Computed values

At the r²SCAN level, FePt5Ga2 in #65 shows a K0 of 221 GPa. At the r²SCAN level, MnSnVSe3 in #63 shows a manganese 3d occupation number per atom of 5.4, a normalized first moment of the occupied Mn 3d projected density of states about EF of -3.32 eV, a tin 5s occupation number per atom of 1.6, a normalized first moment of the occupied Sn 5s projected density of states about EF of -7.06 eV, a tin 5p occupation number per atom of 2.3 and a vanadium 3d occupation number per atom of 3.7. At the r2SCAN+U level, Co2Mn3Cr3O16 in #8 shows a density of electronic states at εF of 0.28 per eV per atom. According to r²SCAN, MgPt9Sb2 in #123 has a K0 of 206 GPa. According to r2SCAN shifted to the HSE06 gap, Cs2ReH9 in P-62m has an ordinary index no at 589 nm (E ⊥ c) of 1.73 and a RI at 589 nm (along c) of 1.72. At the r²SCAN level, Mn6NiRh in P4/mmm shows an optical absorption per unit volume of a small spherical particle in water between 400 and 700 nm of 11 μm²/μm³ and an optical absorption per unit volume of a small spherical particle in water between 700 and 1350 nm of 3.2 μm²/μm³. According to r²SCAN, Ti6Sb2N in P-3m1 has an imaginary part of the interband dielectric function at 3 eV of 11 and an imaginary part of the interband dielectric function at 5 eV of 11. At the r²SCAN level, Sc2AuSe in #63 shows a principal EFG component Vzz at the Se site of 3.54 ×10²¹ V/m² and an EFG asymmetry parameter η at the Se site of 0.29.